Simulation summary

According to DFT-PBEsol, Fe replacing Mn (FeMn) (site 1 of 2) in Mn4AuC2As (space group P-6m2, hexagonal) (substitution level 1/16) has a density of states within about 0.4 eV of the Fermi energy of 0.575 states/eV per atom, a spin polarization ratio near the Fermi energy of -26.72 %, a net spin magnetisation per cell of 31.41 μ_B and a largest local magnetic moment (spin contribution) of 2.227 μ_B.
At the r2SCAN-L level, intermetallic V5Tl (space group Cmmm, orthorhombic) shows a density of states within about 0.4 eV of the Fermi energy of 0.912 states/eV per atom.
According to HSE12s, intermetallic LaIrZn (space group Imma, orthorhombic) has a density of states within about 0.4 eV of the Fermi energy of 0.529 states/eV per atom.
At the SG4 level, Si replacing C (SiC) in anti-CdI2-type tantalum hemicarbide (substitution level 1/9) shows a density of states within about 0.4 eV of the Fermi energy of 0.345 states/eV per atom.
At the hybrid DFT (HSE06) level, neutral Ge on the Pd site (GePd) in NbPdGe (niobium palladium germanide) (space group P-62m, hexagonal) (cell size N_atoms = 27) shows a density of states within about 0.4 eV of the Fermi energy of 0.456 states/eV per atom.
According to hybrid DFT (HSE06), a (110)-oriented surface of WCrB2 (tungsten chromium boride) (space group I41md, tetragonal) (film 6.4 angstroms in thickness) has a density of states within about 0.4 eV of the Fermi energy of 0.347 states/eV per atom.
According to SCAN, Pt3B (platinum boride) (space group P6322, hexagonal) has a density of states within about 0.4 eV of the Fermi energy of 0.408 states/eV per atom.
According to hybrid DFT (HSE06), a neutral vacancy on the vanadium sublattice (v(V)) (next to 12 V and 2 Zn) in intermetallic V8Zn (space group I4/mmm, tetragonal) (cell size N_atoms = 27) has a density of states within about 0.4 eV of the Fermi energy of 0.900 states/eV per atom.
According to DFT (r2SCAN), a neutral Pd vacancy (site 2 of 2) in Ti5Pd3 (space group P4/mmm) (32-atom cell) has a density of states within about 0.4 eV of the Fermi energy of 0.904 states/eV per atom.
According to HSEsol, a neutral S-on-Se antisite (site 3 of 3) in Nb2SSe3 (space group P-6m2) (36-atom cell) has a density of states within about 0.4 eV of the Fermi energy of 0.617 states/eV per atom.
According to BEEF-vdW, Ti4GeC2P (space group P-6m2) has a density of states within about 0.4 eV of the Fermi energy of 0.420 states/eV per atom.
According to PBEsol+SOC, Co replacing Al (CoAl) in γ-titanium aluminide (substitution level 1/16) has a density of states within about 0.4 eV of the Fermi energy of 0.924 states/eV per atom, a net spin magnetisation per cell of 0.861 μ_B, a largest local magnetic moment (spin contribution) of 0.654 μ_B and a magnitude of the largest atomic orbital magnetic moment of 0.037 μ_B.